Computed values

compound  space group  case  method  remark  result
Sr2NbO4  I4/mmm  at 5 GPa  DFT (r2SCAN)  -  lowest optical-branch frequency at the BZ center (negative for an imaginary mode) 105.4 cm⁻¹
ordered Cd0.75Hg0.25Se  No. 8  -  DFT (PBEsol)  doubtful: the gap is so narrow that the bands may be crossed or inverted  calculated bandgap energy 0.1 eV